First-principles data

| Formula | Symmetry | Method | Remark | ΔH_mix relative to SiGe (P21) and SnSi (P21) [meV per atom] |
|---|---|---|---|---|
| SnSi6Ge5 | P1 | DFT-LDA | doubtful: it includes the strain energy of another functional's geometry | 12.09 |
| Sn5Si6Ge | P1 | mBEEF | doubtful: it includes the strain energy of another functional's geometry | -4.820 |